Crystal	Symmetry	Case	Functional	Remark	Result
indium gallium oxide (amorphous, 1 In per 1 Ga)	-	Ga atom (bonded to 4 O at 1.81 to 1.88 Å) (the lower in coupling of 2 such), defect-free, quenched sample 7	LAK on r2SCAN geometries	such values missed their lab check; a learned potential made the glass	⁷¹Ga C_Q 15.7 MHz
Pt (platinum)	Fm-3m	in tension along [111], other stresses relaxed	PBEsol	not checked against measurements; sensitive to the electronic smearing; in r2SCAN an instability sets in before the peak	engineering tensile strain at peak stress 22.5 %
wurtzite aluminum nitride	P6$_3$mc	sodium replacing aluminum, charge 0, spin 1, about Cs symmetry, nucleus: N with 4 Al at 1.87 to 1.90 Å, 2.85 Å from the atom with the most spin, mean of 2 alike	HSE06	-	isotropic ¹⁴N hfcc 1.83 MHz; ¹⁴N anisotropic hyperfine constant b (A∥ = a + 2b) 1.46 MHz; e²Qq/h (¹⁴N) -0.08 MHz; integrated spin magnetization in the atom's Voronoi volume 0.049 electrons; site-projected net spin of s character (PAW sphere) 0.002 electrons; atomic p spin population ρ$_p$ (PAW sphere) 0.037 electrons
elementary step CH$_3$CH$_2$I* → CH$_3$CHI* + H* on C$_2$H$_5$-covered Ru(0001) with 4.9 preadsorbed C$_2$H$_5$ per nm²	-	1.02 nm² cell	optB88-vdW//rev-vdW-DF2	the same calculation in rev-vdW-DF2 missed its lab check on clean surfaces' barriers; the layer has a lower arrangement that the search missed; the barrier may be too high, as the path starts above the reactants' lowest state; the layer rearranges into a higher form than its reference, and a lower one may exist; the search may have missed a lower arrangement of the layer; a reactant or product has no intact minimum; the clean surface's value is doubtful	change in apparent activation energy relative to the clean surface, both measured from the gas phase 1.74 eV
ZnO (P63mc) with P on 6.25% of the Zn sites (2.6×10²¹ cm⁻³)	-	periodic array of neutral dopants, at the undoped r2SCAN lattice, site symmetry m, no spin-orbit coupling	r2SCAN	not checked against measurements	band velocity at the Fermi surface normalized to the undoped band's (corrected for the dopant array's band folding) 0.88; Bloch spectral weight of the unfolded band at the Fermi level E$_F$ 71 %; P band character at E$_F$ 4.1 %; contribution of the replaced host atom to the band at the Fermi surface before doping 2.6 %
OH-terminated α-cristobalite SiO$_2$(101) with 4.9 single Si-OH groups per nm²	-	band of the O-H stretch of weakly hydrogen-bonded OH bonded to Si (one mode per cell) at the reacting site before the step O-Hf(C5H5)(NMe2)(OH)* + H2O → O-Hf(C5H5)(OH)2* + HNMe2 (earlier: HfCp(NMe2)3 binds at O-H and loses NMe2 as HNMe2, then H2O replaces the grafted group's NMe2 with OH, releasing HNMe2), 1.6 nm² cell	rev-vdW-DF2	such values missed their lab check in r2SCAN+rVV10	harmonic wavenumber 3532 cm-1
otherwise clean (110)-oriented GaSb surface	-	reaction PH2* + H* → PH* + H2(g) (elimination from an adsorbed fragment; the group's H leaves with the other site's H) at two bonded surface atoms (Ga-PH2 and Sb-H), 1.58 nm² cell	r2SCAN+rVV10	not checked against measurements; a higher saddle may lie on the way	activation energy 1.35 eV; reverse barrier from the adsorbed products 0.95 eV
diamond (carbon)	-	substitutional gallium dopant, charge +1, spin 1, about C3v symmetry, nucleus: C with 4 C at 1.51 to 1.56 Å, 1.51 Å from the atom with the most spin, mean of 6 alike	r2SCAN on HSE06 geometries	probably depends on the cell's size	integrated spin magnetization in the atom's Voronoi volume 0.021 electrons
GaAlSb$_2$ (gallium aluminum antimonide)	P-4m2	sodium replacing aluminum, an ordered alloy	DD-RSH-CAM	a further charge may be stable	maximum stable charge state 0.00 e; lowest stable charge state -2 e
gas-phase reaction Ti(tBu)(OMe)3 → Ti(OMe)3 + tBu	-	-	a collision-limit estimate on r2SCAN-D4//PBE0-D3(BJ)	not checked against measurements	maximum possible log10 k∞ at 200 °C, k∞ in s⁻¹ -1.1; maximum possible log10 k∞ at 300 °C, k∞ in s⁻¹ 2.7; maximum possible log10 k∞ at 400 °C, k∞ in s⁻¹ 5.4
indium zinc oxide (amorphous, 1 In per 2 Zn)	-	nearest metal to an H on metal at an O vacancy holding one H (charge +1)	HSE06 on r2SCAN geometries	such values missed their lab check; a learned potential made the glass; some sites include a lasting rearrangement of the glass	average absolute value of e²qQ/h (C_Q) for ⁶⁷Zn at 18 such sites occupied by zinc 19.2 MHz; minimum magnitude of the ⁶⁷Zn quadrupolar coupling constant C_Q over 18 sites where that atom is Zn 7.9 MHz; ⁶⁷Zn C_Q magnitude (max of 18 Zn sites) 29.6 MHz; standard deviation (1σ) of the magnitude of the ⁶⁷Zn quadrupolar coupling constant C_Q over 18 Zn sites 6.3 MHz
gaseous SiH2(N(CH3)2)(OOH)	-	-	ωB97X-D3(BJ)	-	dipole moment 1.14 D